[r2SCAN] an O vacancy near the interface of orthorhombic Hf0.5Zr0.5O2(100) on amorphous Al2O3, 0.7 Å into the amorphous Al2O3 from interface 1, at a site bonded to 2 Al + 1 Hf (remark: one site in one model; the glass itself may hold the carrier; the same calculation in HSE06 missed its lab check): E(+1/0) − E_v, orthorhombic Hf₀.₅Zr₀.₅O₂ = 4.04 eV